First-principles data

Task: estimate the r2SCAN ΔSCF result for an O atom (neighbours Ga at 1.90 Å (which has 5 O), Zn at 1.98 Å (4 O), Zn at 2.05 Å (4 O), In at 2.19 Å (5 O)) in amorphous InGaZnO<sub>4</sub> quenched at 270 K/ps (pristine structure from quench run 1) (remark: not checked against measurements; a learned potential made the glass).
Answer: O 1s core-level shift (CLS) from the mean O binding energy in the pristine film 0.02 eV

Task: estimate the r2SCAN ΔSCF on r2SCAN+rVV10 geometries result for an O atom (in C2H6AlO3; bonded to 2 O) of the adsorbed product of the step O-AlMe2* + O3 → O-AlMe(CH2-OOOH)* (earlier: AlMe3 monomer binds at O-H and loses Me as CH4) on hydroxylated α-Al2O3(0001), with 15.3 bridging OH per nm² (coverage 0.73 per nm²) (remark: not checked against measurements; the product may have lower forms; less sure, as electrons probably drifted into a level that the hole pulls down).
Answer: core-level O 1s binding-energy shift (relative to O bonded to 2 O in gaseous O3) -8.92 eV and final-state (screening) part of the O 1s shift (relative to O bonded to 2 O in gaseous O3) -2.79 eV

Q: What does HSE06 ΔSCF on r2SCAN geometries give for an O atom (neighbours Zn at 1.87 Å (which has 4 O), Zn at 1.88 Å (4 O), Zn at 1.93 Å (4 O); 2.84 Å from the defect) at an O vacancy holding one H (charge -1; as H on metal; the missing O was bonded to 4 Zn; nearest metals Zn at 1.6 Å, Zn at 1.8 Å, Zn at 1.9 Å, Zn at 2.1 Å and Zn at 2.9 Å) in non-crystalline Ga-Zn oxide of metal composition Ga:Zn = 1:2 (remark: not checked against measurements; a learned potential made the glass; it may ionize in a larger cell; metals trap two of the electrons, and in HSE06 such forms are almost never as stable as charge +1; without the cell's charged background, about 0.2 eV higher per unit of positive charge)?
A: The O 1s core-level shift (CLS) from the mean O binding energy in the pristine film is -0.85 eV.

Task: estimate the HSE06 ΔSCF result for an O atom (bonded to 2 Ge at 1.79 to 1.80 Å with an angle of 135°; 0.8 Å into the Ge from the interface) in a stack of (001)Ge/GeO<sub>2</sub> structure (remark: atoms' shifts narrowly missed their lab check; one small model of the interface; includes this model's interface dipole).
Answer: oxygen 1s binding energy minus its average over the interior of the amorphous GeO<sub>2</sub> layer -1.15 eV

Task: estimate the r2SCAN ΔSCF on r2SCAN+rVV10 geometries result for an O atom (in Cl3H2Hf2O3; bonded to H and 2 Hf) of the adsorbed product of the step Hf-O-H* + HfCl4 → Hf-O-HfCl3* + HCl (earlier: HfCl4 binds at O-H and loses Cl as HCl, then H2O replaces the grafted group's Cl with OH, releasing HCl (three times)) on silanol-terminated SiO<sub>2</sub> (α-cristobalite, (101) face) with 4.9 single ≡Si–OH sites per nm² (surface coverage 0.61 nm⁻²) (remark: not checked against measurements; the product may have lower forms).
Answer: XPS chemical shift of O 1s vs. O bonded to 2 H in H<sub>2</sub>O(g) -1.36 eV, initial-state term of ΔE<sub>B</sub>(O 1s) relative to O attached to 2 H in H<sub>2</sub>O gas 1.29 eV and screening term in ΔE<sub>B</sub>(O 1s) relative to O bound to 2 H in H<sub>2</sub>O(g) -2.65 eV

Task: estimate the HSE06 ΔSCF result for an O atom (bonded to 2 Si at 1.60 to 1.65 Å with an angle of 151°; 3.9 Å from the defect's centre; 0.9 Å into the amorphous SiO2 from the interface) at a Si dangling bond (backed by three Si, a centre of the Pb family) (charge 0; spin moment 1 μB; 0.8 Å into the Si from the interface) in a stack of (111)Si/SiO<sub>2</sub> structure (remark: atoms' shifts narrowly missed their lab check; one small model of the interface; the mean of any spin-split line).
Answer: defect-induced shift in the O 1s binding energy of the same atom -0.01 eV

Task: estimate the LAK ΔSCF on r2SCAN geometries result for an O atom (neighbours Zn at 2.01 Å (which has 4 O), In at 2.11 Å (5 O), In at 2.11 Å (6 O); 2.48 Å from the defect) at an O vacancy holding one H (charge -1; as H on metal; the missing O was bonded to 3 In and 1 Zn; nearest metals Zn at 1.8 Å, In at 1.8 Å, In at 2.2 Å, Zn at 2.9 Å and In at 3.2 Å) in amorphous In-Zn oxide (In:Zn = 2:1) (remark: not checked against measurements; a learned potential made the glass; it may ionize in a larger cell; metals trap two of the electrons, and in HSE06 such forms are almost never as stable as charge +1; without the cell's charged background, about 0.2 eV higher per unit of positive charge).
Answer: O 1s core-level shift (CLS) from the mean O binding energy in the pristine film -0.82 eV

Task: estimate the r2SCAN ΔSCF on HSE06 geometries result for an O atom (bonded to 1 Si at 1.66 Å and 2 Hf at 2.16 to 2.35 Å; 3.1 Å from the defect's centre; 0.4 Å into the monoclinic HfO2 from the interface) at an O vacancy (charge +2; 1.8 Å into the monoclinic HfO2 from the interface) in a stack of monoclinic HfO2(001) on amorphous SiO2 (remark: atoms' shifts narrowly missed their lab check; one small model of the interface; atoms move off their sites).
Answer: O 1s XPS peak shift on the binding-energy scale, measured from the mean position inside the defect-free monoclinic-phase HfO<sub>2</sub> 1.54 eV